Relaxed structures from a DFT study of As on P's site at the In core of the 30° Shockley partial in InP (F-43m)

They can include metastable forms and reference structures, such as a clean host or a free molecule. Learned potentials proposed many of the starting structures, and made any amorphous part.

The defect in the dipole's cell (AsIn288P287), relaxed in r2SCAN:
576
Lattice="22.3452 -20.4671 0.9988 21.172 20.4671 -0.9253 0 0 16.707" pbc="T T T"
P 13.01 9.784 -0.397
In 27.552 7.219 -0.251
P 27.513 9.775 -0.254
In 15.437 10.63 -0.271
In 29.91 10.637 -0.335
In 17.968 3.837 -0.151
P 17.895 6.388 -0.223
P 25.145 6.373 -0.189
In 20.314 7.228 -0.188
P 20.285 9.783 -0.204
In 22.698 10.629 -0.2
P 15.468 13.191 -0.246
P 22.7 13.185 -0.162
In 17.891 14.041 -0.166
In 25.106 14.036 -0.196
P 22.812 2.967 -0.102
In 25.22 3.817 -0.126
P 17.972 16.599 -0.062
P 25.133 16.591 -0.113
In 20.393 17.471 -0.051
In 15.858 0.442 0.038
In 22.942 0.414 0.035
P 13.522 -0.481 0.143
P 18.294 -3.831 0.209
In 20.701 -2.983 0.175
In 27.986 -2.979 0.25
In 13.548 -3.036 0.296
P 30.534 -7.222 0.394
P 32.988 -3.716 0.391
In 11.176 -6.57 0.487
In 32.949 -6.297 0.489
P 11.227 -4.054 0.497
In 33.537 0.618 0.489
P 8.738 -7.287 0.624
In 6.348 -3.005 0.74
In 35.461 -2.945 0.829
P 6.396 -0.442 0.875
In 4.064 0.471 0.994
P 42.972 -0.439 1.109
In 40.575 0.423 1.187
P 4.41 3.006 1.246
P 35.782 -0.448 1.262
In 6.861 3.835 1.307
P 6.923 6.391 1.423
In 35.916 3.896 1.485
P 35.979 6.445 1.547
P 9.977 -0.639 1.633
In 9.361 7.208 1.62
P 11.893 2.921 1.721
P 33.579 3.001 1.696
In 31.15 7.286 1.721
P 31.132 9.832 1.741
In 11.796 10.675 1.667
In 14.303 3.825 1.848
P 14.246 6.381 1.769
P 28.762 6.393 1.835
P 16.656 9.785 1.829
In 26.311 10.627 1.841
In 28.823 3.833 1.875
P 21.524 6.377 1.907
In 16.67 7.228 1.856
In 23.935 7.223 1.896
P 23.904 9.78 1.885
In 19.076 10.631 1.884
P 19.096 13.188 1.922
P 26.306 13.183 1.877
In 21.509 14.044 1.937
P 19.182 2.976 1.958
P 26.427 2.969 1.967
In 21.595 3.822 1.973
P 21.574 16.601 2.031
In 23.983 17.469 2.002
P 24.177 -0.44 2.122
P 31.549 -0.335 2.094
In 12.245 0.41 2.145
In 19.344 0.426 2.138
In 26.579 0.414 2.093
In 21.942 -16.617 2.249
P 16.944 -0.428 2.188
P 19.536 -17.481 2.293
P 22.01 -14.059 2.336
In 24.425 -13.206 2.342
In 21.996 -6.39 2.343
P 21.926 -3.836 2.268
In 17.1 -2.981 2.302
In 24.34 -2.991 2.278
In 17.207 -13.188 2.391
P 17.205 -10.634 2.426
P 24.449 -10.647 2.374
In 19.613 -9.79 2.377
In 26.87 -9.798 2.419
P 19.585 -7.235 2.36
P 26.865 -7.238 2.388
In 14.752 -6.405 2.45
P 14.707 -3.848 2.411
P 29.255 -3.816 2.356
In 31.662 -2.857 2.397
In 29.288 -6.375 2.46
In 9.964 -3.104 2.479
P 31.728 -10.684 2.565
In 12.375 -9.82 2.568
P 12.357 -7.27 2.611
P 34.163 -7.218 2.601
In 7.534 -6.437 2.719
In 36.599 -6.405 2.834
P 7.561 -3.885 2.777
In 7.829 0.431 2.804
P 36.659 -3.846 2.926
In 39.097 -2.992 3.02
P 2.985 -0.439 3.104
In 0.598 0.437 3.165
P 39.343 -0.44 3.255
In 36.951 0.457 3.322
P 8.138 2.931 3.378
P 37.11 3.011 3.556
In 10.595 3.727 3.748
In 32.376 3.902 3.73
P 10.586 6.31 3.731
In 34.768 7.255 3.651
P 32.354 6.453 3.794
In 13.003 7.214 3.838
P 13.008 9.787 3.775
In 29.924 10.66 3.836
In 27.551 7.24 3.919
P 27.523 9.796 3.922
In 15.433 10.636 3.907
P 15.46 13.199 3.933
P 15.526 2.968 3.973
P 30.012 2.989 3.976
In 17.953 3.817 4.031
In 25.213 3.825 4.041
P 17.888 6.374 3.955
P 25.148 6.381 3.983
In 20.308 7.222 3.991
P 20.288 9.779 3.973
In 22.702 10.632 3.977
P 22.718 13.192 4.014
In 17.884 14.043 4.009
In 25.127 14.051 3.98
In 30.162 0.426 4.063
P 22.811 2.971 4.069
P 17.949 16.602 4.105
P 25.197 16.613 4.061
In 20.37 17.464 4.125
P 20.576 -0.438 4.212
P 27.769 -0.439 4.21
In 15.658 0.424 4.239
In 22.969 0.419 4.195
P 23.136 -17.472 4.336
In 25.555 -16.61 4.342
In 20.715 -2.99 4.35
In 18.341 -16.615 4.393
P 25.631 -14.053 4.436
In 20.803 -13.202 4.43
P 23.212 -7.238 4.438
P 18.314 -3.843 4.383
P 25.572 -3.838 4.383
In 27.994 -2.985 4.413
P 13.219 -0.437 4.371
P 18.395 -14.054 4.472
In 28.055 -13.207 4.503
P 20.817 -10.643 4.464
P 28.091 -10.645 4.52
In 15.998 -9.805 4.525
In 23.231 -9.796 4.458
P 15.973 -7.252 4.52
In 18.375 -6.397 4.451
In 25.632 -6.395 4.464
P 32.968 -3.744 4.54
In 13.475 -2.987 4.478
P 13.599 -10.666 4.621
In 30.518 -9.796 4.632
P 30.529 -7.223 4.571
In 11.114 -6.36 4.673
In 32.95 -6.326 4.662
P 11.058 -3.769 4.69
P 8.732 -7.255 4.799
In 6.439 -2.998 4.908
In 35.414 -2.998 5.005
P 6.745 -0.439 4.999
In 4.301 0.429 5.138
P 42.893 -0.444 5.293
P 35.718 -0.447 5.404
In 40.508 0.433 5.36
P 4.45 2.984 5.412
In 6.887 3.819 5.464
P 6.935 6.381 5.586
In 35.981 3.907 5.673
P 35.969 6.45 5.74
In 33.541 0.667 5.812
In 9.367 7.208 5.789
In 11.798 10.673 5.843
P 11.843 2.886 5.928
P 33.557 3.148 5.872
P 14.233 6.357 5.947
In 31.143 7.281 5.884
P 31.129 9.828 5.909
In 14.276 3.794 6.036
In 28.794 3.849 6.041
P 28.751 6.403 6.006
In 16.66 7.216 6.031
P 16.652 9.776 6
In 26.309 10.621 6.019
P 19.188 2.974 6.131
P 26.407 2.972 6.138
In 21.599 3.821 6.149
P 21.526 6.375 6.083
In 23.936 7.221 6.072
P 23.902 9.776 6.062
In 19.074 10.626 6.057
P 19.098 13.185 6.09
P 26.3 13.175 6.06
In 21.513 14.042 6.107
P 31.365 -0.44 6.232
P 21.582 16.601 6.19
In 23.99 17.478 6.157
P 16.963 -0.439 6.284
P 24.145 -0.444 6.305
In 19.356 0.424 6.271
In 26.536 0.419 6.267
In 21.93 -16.612 6.43
P 19.521 -17.476 6.476
P 22.003 -14.055 6.514
In 24.417 -13.198 6.521
P 19.58 -7.238 6.545
In 21.992 -6.395 6.523
P 14.707 -3.859 6.537
P 21.921 -3.84 6.451
P 29.248 -3.819 6.538
In 17.099 -2.991 6.458
In 24.332 -2.994 6.452
In 17.206 -13.189 6.573
P 17.2 -10.636 6.612
P 24.446 -10.641 6.551
In 19.61 -9.793 6.557
In 26.869 -9.798 6.6
P 26.862 -7.237 6.566
In 14.756 -6.415 6.606
In 29.286 -6.384 6.641
In 31.688 -2.98 6.594
In 12.105 0.402 6.568
P 31.73 -10.685 6.738
In 12.373 -9.829 6.7
P 12.358 -7.28 6.699
P 34.161 -7.219 6.782
In 7.528 -6.45 6.908
In 9.929 -3.103 6.919
In 36.593 -6.392 7.013
P 7.531 -3.903 7
P 36.639 -3.826 7.115
In 39.087 -2.999 7.196
P 3.012 -0.427 7.19
In 7.689 0.448 7.231
In 0.616 0.437 7.278
P 39.281 -0.44 7.429
In 36.892 0.454 7.572
P 8.095 2.967 7.581
P 9.937 -0.63 7.745
P 37.095 3.007 7.761
In 34.76 7.286 7.845
In 10.564 3.745 7.944
P 10.578 6.323 7.91
P 13.011 9.783 7.947
In 32.334 3.927 7.997
P 32.347 6.472 7.965
In 13.001 7.213 8.012
In 29.91 10.637 8.009
P 15.557 2.974 8.147
P 29.976 3.012 8.139
P 17.897 6.386 8.13
In 27.544 7.224 8.106
P 20.287 9.781 8.149
P 27.512 9.779 8.101
In 15.436 10.636 8.078
P 15.466 13.2 8.1
In 17.97 3.835 8.204
In 25.209 3.82 8.227
P 25.139 6.375 8.164
In 20.315 7.226 8.167
In 22.7 10.626 8.155
P 22.703 13.183 8.192
In 17.893 14.043 8.178
In 25.108 14.034 8.158
P 25.136 16.589 8.239
In 30.116 0.471 8.275
P 22.805 2.967 8.25
P 17.974 16.602 8.263
In 20.396 17.471 8.29
P 20.524 -0.435 8.395
P 27.743 -0.441 8.358
In 15.861 0.441 8.393
In 22.927 0.413 8.376
P 23.144 -17.474 8.501
In 25.566 -16.613 8.5
In 20.698 -2.986 8.527
P 13.524 -0.481 8.497
In 18.331 -16.617 8.578
P 25.633 -14.056 8.601
In 20.798 -13.206 8.61
P 20.815 -10.648 8.641
In 23.229 -9.8 8.638
P 23.21 -7.243 8.615
In 18.361 -6.391 8.63
In 25.628 -6.399 8.643
P 18.291 -3.835 8.562
P 25.56 -3.843 8.555
In 13.549 -3.037 8.65
In 27.975 -2.987 8.593
P 18.389 -14.058 8.652
In 28.062 -13.222 8.67
P 28.092 -10.657 8.694
In 15.983 -9.795 8.706
P 15.953 -7.238 8.702
P 32.982 -3.754 8.735
P 13.572 -10.626 8.8
In 30.518 -9.805 8.809
P 30.527 -7.232 8.75
In 11.177 -6.572 8.84
In 32.95 -6.336 8.849
P 11.227 -4.055 8.851
P 8.738 -7.287 8.974
In 6.351 -3.006 9.094
In 35.423 -2.915 9.206
P 6.402 -0.443 9.226
In 4.071 0.471 9.345
P 42.946 -0.435 9.442
In 40.544 0.425 9.503
P 35.586 -0.377 9.609
P 4.413 3.005 9.599
In 6.864 3.833 9.661
P 6.924 6.389 9.777
In 35.911 3.889 9.873
P 35.965 6.439 9.913
P 9.98 -0.64 9.988
In 9.362 7.204 9.974
In 11.802 10.658 10.019
P 11.894 2.921 10.075
P 33.515 3.108 10.054
P 14.246 6.382 10.121
In 31.138 7.296 10.064
P 31.127 9.84 10.087
In 14.304 3.825 10.202
P 28.756 6.39 10.187
In 16.67 7.228 10.207
P 16.655 9.786 10.175
P 23.904 9.778 10.241
In 19.076 10.631 10.235
In 26.312 10.625 10.199
P 26.306 13.182 10.233
P 31.259 -0.428 10.348
P 19.185 2.975 10.314
P 26.415 2.97 10.319
In 21.598 3.82 10.332
In 28.812 3.831 10.267
P 21.525 6.375 10.264
In 23.937 7.221 10.255
P 19.096 13.189 10.268
In 21.51 14.044 10.287
In 26.531 0.416 10.434
P 21.573 16.602 10.375
In 23.983 17.468 10.352
P 16.948 -0.428 10.543
P 24.142 -0.448 10.467
In 12.247 0.41 10.5
In 19.349 0.426 10.495
P 19.528 -17.484 10.646
In 21.936 -16.62 10.6
P 21.92 -3.841 10.62
In 24.332 -2.997 10.631
P 22.003 -14.062 10.688
In 24.419 -13.212 10.696
P 24.442 -10.654 10.727
In 19.607 -9.796 10.731
P 26.852 -7.251 10.743
P 19.579 -7.24 10.714
In 21.99 -6.396 10.696
P 29.205 -3.844 10.711
In 17.101 -2.982 10.656
In 31.605 -2.929 10.708
In 17.197 -13.193 10.752
P 17.198 -10.639 10.781
In 26.863 -9.81 10.774
In 14.752 -6.406 10.804
In 29.275 -6.402 10.819
P 14.708 -3.849 10.765
In 9.964 -3.105 10.833
In 33.507 0.658 10.819
P 31.729 -10.689 10.919
In 12.375 -9.821 10.924
P 12.357 -7.27 10.965
P 34.172 -7.238 10.955
In 7.534 -6.438 11.071
P 7.561 -3.886 11.132
In 36.601 -6.397 11.181
In 7.829 0.429 11.16
P 36.678 -3.837 11.262
In 39.121 -3.007 11.359
P 2.983 -0.439 11.447
In 0.595 0.436 11.496
P 39.361 -0.456 11.578
In 36.967 0.386 11.68
P 8.138 2.929 11.733
P 37.097 2.965 11.916
In 34.771 7.262 12.026
In 10.595 3.725 12.102
P 10.586 6.308 12.085
P 32.338 6.518 12.15
P 13.007 9.783 12.133
In 32.373 3.989 12.162
In 13.003 7.211 12.193
In 29.923 10.661 12.189
P 15.527 2.97 12.327
P 30.029 2.961 12.326
P 17.888 6.375 12.309
P 25.152 6.377 12.341
In 20.308 7.223 12.345
In 27.557 7.232 12.285
P 20.286 9.782 12.326
P 27.524 9.79 12.278
In 15.433 10.631 12.255
In 22.701 10.634 12.332
P 15.463 13.192 12.275
In 25.124 14.052 12.334
P 22.818 2.969 12.429
In 17.954 3.818 12.386
In 25.223 3.819 12.41
P 22.715 13.194 12.368
In 17.887 14.038 12.359
P 25.192 16.615 12.415
In 30.064 0.373 12.457
P 17.959 16.594 12.453
In 20.376 17.463 12.474
P 27.68 -0.458 12.551
P 20.581 -0.438 12.571
In 15.661 0.425 12.594
In 22.976 0.418 12.562
P 23.134 -17.474 12.684
In 18.316 -16.626 12.743
In 25.553 -16.612 12.693
P 25.554 -3.851 12.737
P 18.315 -3.842 12.737
In 20.717 -2.99 12.705
P 13.222 -0.436 12.726
P 18.388 -14.063 12.826
P 25.628 -14.057 12.788
In 20.795 -13.209 12.783
P 20.811 -10.65 12.817
In 23.225 -9.803 12.813
P 23.203 -7.246 12.792
In 18.376 -6.396 12.806
In 25.622 -6.406 12.821
In 13.476 -2.987 12.832
In 27.972 -2.994 12.784
In 28.052 -13.213 12.856
P 28.086 -10.652 12.873
In 16 -9.801 12.882
P 15.974 -7.249 12.875
P 30.524 -7.236 12.928
As 33.001 -3.72 12.888
P 13.601 -10.66 12.978
In 30.514 -9.806 12.987
In 11.114 -6.359 13.027
In 32.955 -6.367 13.022
P 11.059 -3.768 13.044
P 8.732 -7.254 13.152
In 6.435 -3 13.262
In 35.526 -2.94 13.38
P 6.739 -0.44 13.351
In 4.292 0.428 13.489
P 42.911 -0.446 13.628
In 40.532 0.435 13.687
In 33.555 0.648 13.678
P 35.856 -0.441 13.834
P 4.447 2.982 13.765
In 6.885 3.817 13.818
P 6.934 6.379 13.94
In 35.95 3.872 14.036
P 35.978 6.43 14.097
In 9.365 7.205 14.143
P 33.544 3.142 14.235
In 11.798 10.668 14.204
P 11.842 2.886 14.282
P 14.231 6.358 14.303
In 31.134 7.3 14.258
P 31.127 9.843 14.268
In 14.274 3.794 14.39
In 28.841 3.813 14.417
P 21.527 6.376 14.437
P 28.76 6.379 14.364
In 16.658 7.217 14.384
In 23.939 7.22 14.427
P 16.65 9.777 14.353
P 23.903 9.776 14.416
In 19.071 10.628 14.412
In 26.31 10.621 14.373
P 19.094 13.187 14.447
P 26.299 13.176 14.414
P 31.361 -0.386 14.538
P 19.19 2.975 14.486
P 26.432 2.97 14.501
In 21.602 3.821 14.505
In 21.509 14.045 14.462
P 21.576 16.604 14.548
In 23.985 17.479 14.513
P 16.967 -0.437 14.64
In 19.362 0.425 14.63
P 24.16 -0.443 14.673
In 26.556 0.417 14.659
P 19.518 -17.476 14.819
In 21.926 -16.614 14.777
P 21.922 -3.839 14.807
In 17.101 -2.989 14.812
In 24.335 -2.994 14.813
P 22.003 -14.057 14.865
In 17.203 -13.192 14.929
In 24.416 -13.199 14.874
P 24.445 -10.642 14.904
In 19.611 -9.794 14.912
P 19.581 -7.238 14.899
P 26.862 -7.239 14.919
In 21.993 -6.394 14.878
P 14.709 -3.857 14.891
P 29.241 -3.818 14.897
In 12.103 0.402 14.92
P 17.203 -10.637 14.966
In 26.867 -9.798 14.954
In 14.757 -6.412 14.961
In 29.286 -6.378 14.996
In 31.655 -2.893 14.968
P 31.73 -10.688 15.094
In 12.374 -9.824 15.056
P 12.359 -7.275 15.053
P 34.166 -7.228 15.148
In 7.527 -6.452 15.263
In 9.927 -3.103 15.273
In 36.604 -6.416 15.362
P 7.529 -3.905 15.354
P 36.687 -3.864 15.471
P 3.007 -0.426 15.544
In 39.121 -3.008 15.559
In 0.609 0.437 15.632
In 7.683 0.447 15.585
P 39.417 -0.463 15.786
In 37.042 0.396 15.942
P 8.092 2.966 15.935
P 9.933 -0.629 16.097
P 37.115 2.974 16.107
In 34.767 7.293 16.19
In 10.562 3.745 16.298
P 10.576 6.322 16.264
P 32.354 6.491 16.323
In 32.405 3.947 16.385
In 12.998 7.214 16.37
P 15.555 2.975 16.5
P 30.039 2.989 16.512
P 27.808 -0.432 16.735
In 30.226 0.425 16.707
P 20.536 -0.431 16.754
P 23.14 -17.473 16.852
In 18.328 -16.622 16.929
In 25.562 -16.613 16.852
P 25.569 -3.838 16.914
P 18.398 -14.061 17.003
P 25.634 -14.055 16.954
In 20.803 -13.205 16.962
In 28.062 -13.218 17.023
P 28.094 -10.653 17.048
P 20.82 -10.647 16.995
In 23.232 -9.797 16.992
P 23.215 -7.24 16.969
In 18.365 -6.388 16.984
In 25.634 -6.394 16.996
In 15.988 -9.79 17.058
P 15.957 -7.234 17.055
P 13.578 -10.619 17.153
In 30.521 -9.796 17.161
